DFT results

According to r²SCAN+rVV10, the reaction Si-O + HBr → Si-Br + H-O of one molecule with one Si-O bond in amorphous organosilicate dielectric (SiCOH) containing one -CH3 group per silicon atom (simulated as Si$_{22}$C$_{22}$O$_{33}$H$_{66}$) (unreacted molecule next to one representative bond, d(Si–O) = 1.63 Å, ∠Si–O–Si = 148°, attacked Si bound to 3 O + 1 C, leaving O to 2 Si) (remark: the glass is a bond-switching model) has a Bader charge of the attacked Si of 3.15 e, a Bader charge of the leaving O of -1.65 e, a Bader charge of the molecule's Br of -0.26 e and a Bader charge of the transferred H of 0.25 e.
According to HSE06 on r²SCAN geometries, an O atom (bonded to 2 Ga and 1 Zn at 1.78 to 2.09 Å) in amorphous InGaZnO$_{4}$ cooled from the melt at 270 K/ps (quenched, defect-free, sample ID 1) (remark: such values missed their lab check; a learned potential made the glass) has a quadrupole coupling C_Q of ¹⁷O of 5.04 MHz.
According to optB88-vdW//rev-vdW-DF2, VCl$_{5}$ (space group P$\bar{1}$, #2) (remark: not checked against measurements; has imaginary modes) has a harmonic enthalpy of formation at 298 K (from solid V and Cl2 gas at 1 bar) of -1.232 eV/atom.
According to PBEsol on HSE06 geometries, an O vacancy (charge 0; at the Si0.75Ge0.25/SiO2 interface at the channel's upper face; nearest its centre are Si at 1.3 Å, Si at 1.3 Å and O at 2.2 Å) in a stack of HfO$_{2}$/SiO$_{2}$ on s-Si$_{0.75}$Ge$_{0.25}$(001) (pseudomorphic to Si) (remark: atoms' shifts narrowly missed their lab check; one small model of the interface; the alloy is an ordered stand-in) has an initial-state Si 2p binding-energy shift caused by the defect (mean over 2 atoms 1.3 Å from the defect's centre) of -0.17 eV, an initial-state O 1s binding-energy shift caused by the defect (one atom 2.2 Å from the defect's centre) of 0.11 eV, an initial-state O 1s binding-energy shift caused by the defect (one atom 2.3 Å from the defect's centre) of 0.09 eV, an initial-state Si 2p binding-energy shift caused by the defect (mean over 2 atoms 3.1 Å from the defect's centre) of 0.07 eV, an initial-state Ge 2p binding-energy shift caused by the defect (one atom 3.1 Å from the defect's centre) of 0.03 eV and an initial-state Si 2p binding-energy shift caused by the defect (one atom 3.2 Å from the defect's centre) of 0.13 eV.
At the LDA level, rs-AlN doped with 8.33 cation% Hf and 8.33 anion% C (σ = 0, single SQS configuration, Al$_{44}$Hf$_{4}$C$_{4}$N$_{44}$) (remark: not checked against measurements) shows a lattice constant a of 4.087 Å.
At the ωB97M-V//PBE0-D3(BJ) level, the gas-phase reaction SiPh(OMe)3 → Si(OMe)3 + Ph (remark: not checked against measurements) shows a bond dissociation enthalpy at 298 K of 458.1 kJ/mol, a Gibbs energy of reaction at 298 K and 1 bar of 401 kJ/mol, a Gibbs energy of reaction at 500 K and 1 bar of 361 kJ/mol and a Gibbs energy of reaction at 700 K and 1 bar of 322 kJ/mol.
At the transition-state theory on optB88-vdW//r²SCAN+rVV10 level, the reaction [C4H12NSi]* + Ru(tmm)(CO)3 → [C4H12NSi]Ru(tmm)(CO)2* + CO (Ru(tmm)(CO)3 = tricarbonyl(trimethylenemethane)ruthenium) at a full inhibitor layer of bis(dimethylamino)dimethylsilane (bound by SiMe2(NMe2)2 + H* → SiC4H12N* + C2H7N; 2.0 per nm²), less one molecule per cell, on (0001) surface of β-Si$_{3}$N$_{4}$ with 6.0 OH and 6.0 NH groups per square nanometre (in-plane cell area 1.50 nm², pressure of the gas 10 Pa) (remark: not checked against measurements; an unconfirmed saddle; the slab has a lower form; with estimated vibrations) shows a log10 of the net rate per site in s⁻¹, ignoring competing reactions (150 °C) of -19.7, a log10 of the net rate per site in s⁻¹, ignoring competing reactions (250 °C) of -16.2 and a log10 of the net rate per site in s⁻¹, ignoring competing reactions (350 °C) of -13.8.
At the HSE06 level, the fluorine interstitial (F$_{i}$) in α-quartz SiO$_{2}$ (space group P3$_{2}$21, #154) (lowest formation energy configuration for each q) (remark: the supercell may bias an open shell's anisotropy; not checked against measurements) shows a lowest principal value of the elastic dipole (positive if it expands the crystal) (charge 0) of 2.1 eV, a middle principal value of the elastic dipole (positive if it expands the crystal) (charge 0) of 4.9 eV and a highest principal value of the elastic dipole (positive if it expands the crystal) (charge 0) of 8.9 eV.
According to RPBE ΔSCF on r²SCAN+rVV10 geometries, an O atom (bonded to C, and to Ru of the surface; one of 3 alike) of intact adsorbed Mo(CO)6 on bare RuAl(110) (coverage 1.00 per nm²) (remark: not checked against measurements; at best metastable, as a reacted form is lower) has a core-level O 1s binding-energy shift (relative to O bonded to C in gaseous hexacarbonylmolybdenum, after adding the adsorbate-free surface's work function) of -3.94 eV.
At the r²SCAN with HSE06 band edges level, Mo on Al's site in alpha-AlF3 (space group R-3c) (in the growth that favours it most, with chemical potentials relative to the elements of 0 eV for Mo and -5.07 eV for Al) (remark: not checked against measurements) shows a formation energy with Fermi level at valence band top (charge +1) of -4.00 eV, a formation energy with Fermi level at valence band top (charge 0) of 0.59 eV, a formation energy with Fermi level at valence band top (charge -1) of 10.19 eV and a formation energy with Fermi level in mid gap of 0.59 eV.
At the r²SCAN-D4//ωB97X-D3(BJ) level, the electron-induced heterolytic dissociation BH(AsH$_{3}$) → BH⁻ + AsH$_{3}$⁺ in the gas phase (remark: not checked against measurements; a ground state's spin is unsure; a species has a lower, rearranged form; the neutral has a lower form) shows a thermochemical threshold energy at 0 K of 10.24 eV.
According to PBEsol on HSE06 geometries, N on O's site next to N on O's site in alpha-Al2O3 (space group R-3c) (charge +1, spin 1/2, about C1 symmetry, nucleus: N with 1 N at 1.42 Å and 3 Al at 1.86 to 2.01 Å, part of the defect, 1.42 Å from the atom with the most spin) (remark: the sign means little, as η is near 1) has a quadrupole coupling eQVzz/h of ¹⁴N of -4.88 MHz.
At the HSE06 level, interstitial-type O defect near the boundary of non-crystalline SiO$_{2}$ on non-crystalline InGaZnO$_{4}$ (z = 1.1 Å into a-InGaZnO$_{4}$ (z = 0 at interface 2), nearest bonded atoms 3 In at q = +2, 1 Ga and 2 Zn at q = -2) (remark: one site in one model; a metastable level; the glass itself may hold the carrier; not converged with the cell's size; this method missed its lab check) shows a transition level above valence band of amorphous InGaZnO4 (-1/-2) of 1.75 eV, a transition level below conduction band of amorphous InGaZnO4 (-1/-2) of 0.87 eV, a transition level above valence band of amorphous SiO2 (-1/-2) of 2.91 eV and a transition level below conduction band of amorphous SiO2 (-1/-2) of 4.56 eV.
At the rev-vdW-DF2 with HSE06 band edges level, molybdenum-site boron (BMo) in 2H-MoSe$_{2}$ (space group P6$_{3}$/mmc, #194) (using elemental reference phases for the atomic chemical potentials) (remark: a lower state may be missing; not checked against measurements) shows a formation energy with Fermi level in mid gap of 4.66 eV and a most stable charge with Fermi level in mid gap of -1 e.
At the CCSD(T)//ωB97X-D3(BJ) level, the reaction SiH$_{3}$(g) + e⁻ → SiH$_{2}$(g) + H⁻(g) (remark: not checked against measurements) shows a thermochemical threshold energy at 0 K of 2.21 eV.
According to r2SCAN, an In atom (bonded to 4 O and 1 H; to 5 O without the defect; 2.23 Å from the defect) at an O vacancy holding one H (charge +1; as H on metal; the missing O was bonded to 3 In and 1 Ga; nearest metals In at 2.1 Å, Ga at 2.2 Å, In at 2.3 Å, In at 2.7 Å and Zn at 3.0 Å) in amorphous oxide with a metal composition of In:Ga:Zn = 4:1:1 (remark: such values missed their lab check, which had only other elements; a learned potential made the glass) has a quadrupole coupling C_Q of ¹¹⁵In of 291 MHz and a field-gradient asymmetry η of 0.70.
According to r²SCAN+rVV10, a 4-layer stack of InSe in AbbA CaaC AccA CbbC stacking (stacking listed bottom to top, anions in uppercase) (remark: not checked against measurements) has an interlayer binding energy (per interface) of 14.86 meV/Å², an electrostatic potential step (vacuum above minus below) of 0.0 mV and an out-of-plane 2D polarization (positive upward) of 0.000 pC/m.
According to r²SCAN+rVV10, the reaction BH3(g) → BH2* + H* (dissociative adsorption; BH2 goes to the Si rest atom and H to the Si adatom) at an adatom and the nearest rest atom (bare Si and bare Si) on clean Si(111)-2×2 with adatoms (1.54 nm² cell) (remark: this method missed its lab check on barriers) has an activation barrier (from the adsorbed state) of 0.68 eV, a transition-state energy (relative to the separated reactants) of -0.93 eV and a reverse barrier of 0.78 eV.
At the r2SCAN level, the nitrogen-hydrogen pair (N$_{Te}$–H$_{i}$) in ZnTe (charge 0, C3v symmetry, local vibrational mode: the 5th highest of 5, mostly of atoms other than the defect's H and N, in a phonon gap) (remark: its lab check passed, but had no case like this) shows a harmonic wavenumber of 151 cm-1.
At the r²SCAN+rVV10 level, CF/Rh(111), clean surface (adsorbed as the whole molecule, 1.01 per square nanometre) (remark: this method missed its lab check) shows an adsorption energy (negative if bound) of -5.49 eV.
At the r²SCAN+rVV10 level, Ba-substituted polar orthorhombic HfO$_{2}$ with Ba on 6.25% of cation sites and 3.12% of the O sites vacant to compensate it ((001) film with ε$_{xx}$ = ε$_{yy}$ = 0% in the film plane, one quasirandom Hf$_{30}$Ba$_{2}$O$_{62}$ supercell, monodomain, index 1 for the long axis, index 3 for the polarization direction relative to fluorite) (remark: not checked against measurements) shows an elastic constant C44 of 92 GPa, an elastic constant C55 of 84 GPa and an elastic constant C66 of 112 GPa.
At the HISS level, F at an interstitial site in amorphous In-Ga oxide (In:Ga = 1:2 at. ratio) (site occupied as fluoride at defect charge -1, F shared by two In cations 2.11 and 2.13 Å away, electron chemical potential at the CBM, ½F$_{2}$ reference state) (remark: a learned potential made the glass; not checked against measurements; one site in one model; includes a lasting rearrangement of the glass) shows a formation energy (charge -1) of -3.78 eV.
According to PBE0-D3(BJ)//ωB97X-D3(BJ), gaseous GeO(OH) (name: hydroxooxogermanium) (remark: not checked against measurements) has a vertical ionization energy of 10.50 eV, an adiabatic ionization energy of 9.42 eV, a vertical electron affinity of 2.60 eV, an adiabatic electron affinity of 2.81 eV and an anion vertical detachment energy of 2.96 eV.
According to ωB97X-D3(BJ), gaseous TiCpMe3 (name: (cyclopentadienyl)trimethyltitanium) has a shortest Ti-C distance (center to ligand) of 2.078 Å, a longest Ti-C distance (center to ligand) of 2.368 Å, a smallest C-Ti-C angle of 103 degrees, a largest C-Ti-C angle of 104 degrees and a C-Ti-Cp angle of 115 degrees.